First-principles data

Task: estimate the revPBE result for Ti$_{4}$O$_{5}$ (I4/m) (external pressure of 3 GPa).
Answer: density of states within about 0.2 eV of the Fermi level 0.440 states/eV per atom

Task: estimate the PBEsol result for Ti$_{3}$Nb$_{2}$N$_{5}$ (R-3m).
Answer: density of states within about 0.2 eV of the Fermi level 0.406 states/eV per atom